Ta<sub>2</sub>AsP(010) surface (Imm2), 10.1 Å thick; optB88-vdW (remark: doubtful: it includes the strain energy of another functional's geometry); surface energy: 2.68 J/m²
TiGeSb (P4/nmm), (100) surface, 7.4 Å film; DFT-PBE (remark: doubtful: it includes the strain energy of another functional's geometry); surface energy: 1.17 J/m²
LaAu<sub>2</sub>Sn(110) surface (Fm-3m), 7.7 Å thick; DFT-PBE; surface energy: 0.71 J/m²
Zr4PtZn (C2/m), (100) surface, 16.1 Å film; MACE-MPA-0 (machine-learned potential) (remark: doubtful: the cell's symmetry or starting geometry may have kept it from a lower structure); surface energy: 1.91 J/m²
sodalite-type magnesia(001) surface, 9.4 Å thick; MACE-MPA-0 (machine-learned potential); surface energy: 2.08 J/m² [experimental value: MgO (Fm-3m): surface energy = 1.2 J/m² ((001) face, extrapolated to 0 K, cleavage or contact angle)]
Ca2CuO3 (Immm), (001) surface, 6.0 Å film; optB88-vdW; surface energy: 1.09 J/m²
zirconium germanate(010) surface (Cmmm), 13.4 Å thick; DFT-PBE (remark: doubtful: it includes the strain energy of another functional's geometry); surface energy: 0.88 J/m²
In<sub>4</sub>NPAs<sub>2</sub>(010) surface (Cm), 4.1 Å thick; DFT-PBE; surface energy: 0.36 J/m²
CdMgO<sub>2</sub>(10-10) surface (R-3m), 5.4 Å thick; DFT (r2SCAN); surface energy: 1.76 J/m²
Ru<sub>2</sub>NiAl<sub>3</sub>(010) surface (Cmmm), 18.5 Å thick; DFT-PBEsol; surface energy: 2.48 J/m²
B3 aluminum antimonide(110) surface, 10.8 Å thick; MACE-MPA-0+D3(BJ) (machine-learned potential); surface energy: 0.75 J/m²
Sr<sub>2</sub>TiSnO<sub>6</sub>(100) surface (I4/m), 11.3 Å thick; DFT (r2SCAN); surface energy: 1.26 J/m²
tantalum hemicarbide(001) surface (Pbcn), 5.4 Å thick; SevenNet-l3i5 (machine-learned potential); surface energy: 2.71 J/m²
Li<sub>3</sub>Ag(0001) surface (P6<sub>3</sub>/mmc), 11.6 Å thick; DFT-PBEsol; surface energy: 0.72 J/m²
MgZnO<sub>2</sub>(110) surface (P4/mmm), 8.5 Å thick; PBE+D3 (remark: doubtful: it includes the strain energy of another functional's geometry); surface energy: 1.09 J/m²
niobium subcarbide(11-20) surface (P-3m1), 7.8 Å thick; DFT-PBE; surface energy: 2.95 J/m²
Sb<sub>4</sub>SeTe<sub>5</sub>(010) surface (C2/m), 6.3 Å thick; revPBE (remark: doubtful: it includes the strain energy of another functional's geometry); surface energy: 0.42 J/m²
calcium chloride(111) surface (Fm-3m), 7.6 Å thick; DFT-PBE (remark: doubtful: it includes the strain energy of another functional's geometry); surface energy: 0.13 J/m²
In<sub>2</sub>AlNSb<sub>2</sub>(100) surface (I-4m2), 4.1 Å thick; PET-OMAD-S (machine-learned potential); surface energy: 0.41 J/m²
MnCu<sub>5</sub>(001) surface (P2/m), 19.0 Å thick; SevenNet-0 (machine-learned potential); surface energy: 1.02 J/m²
Au (Fm-3m), (311) surface, 6.2 Å film; EAM (force field); surface energy: 1.49 J/m² [experimental value: Au (Fm-3m): mean surface energy = 1.41 J/m² (near melting point)]
wurtzite gallium(III) phosphide(11-20) surface, 11.5 Å thick; RPBE+D3 (remark: doubtful: it includes the strain energy of another functional's geometry); surface energy: 0.85 J/m² [experimental value: GaP (F-43m): surface energy = 0.94 J/m² ((110) face, fracture energy, fracture experiments)]
ZrTi<sub>5</sub>N<sub>6</sub>(100) surface (C2/m), 6.4 Å thick; PET-MAD-S 1.6 (machine-learned potential); surface energy: 1.62 J/m²
ZrTiN<sub>2</sub>(110) surface (P4/mmm), 4.4 Å thick; DFT-PBEsol (remark: doubtful: it includes the strain energy of another functional's geometry); surface energy: 1.68 J/m²